First-principles data

Crystal & Case & Method & Remark & Result \\
\hline
interstitial Rh in amorphous ZrO$_{2}$ & mean over cells' lowest sites & r2SCAN & not checked against measurements; a learned potential made the glass & (3+/2+) defect level above the top of the valence band 1.79 eV; (2+/+) defect level above the top of the valence band 2.02 eV; (+/0) defect level above the top of the valence band 2.84 eV; (0/-) defect level above the top of the valence band 2.86 eV \\
elemental silicon (Si) & C in an interstitial position complexed with substitutional Sn (C$_{\mathrm{i}}$–Sn$_{\mathrm{Si}}$), charge -1, Cs symmetry, local vibrational mode: the 2nd highest of 4 found about its light atoms & PBEsol at r2SCAN's lattice & the defect has a further local mode, which wasn't calculated & harmonic frequency calculated in the 64-atom host supercell with one k-point 826 cm^-1 \\
reaction tmm* → CH2C(CH)CH2* + H* on Hf/N-terminated HfN(100) & tmm: trimethylenemethane & optB88-vdW//rev-vdW-DF2 & not checked against measurements & reaction energy E$_{rxn}$, non-interacting separate adsorbates 0.74 eV \\
pristine TiN(100) & B atom (in BCl2; bonded to 2 Cl, and to N and Ti of the surface) of the adsorbed product of the step BCl3 → BCl2* + Cl*, coverage 0.86 per nm² & PBEsol ΔSCF on r2SCAN+rVV10 geometries & its lab check passed, but had no case like this; the product may have lower forms & B 1s core-level binding energy relative to E$_{F}$ (calibrated against one experimental peak) 190.70 eV \\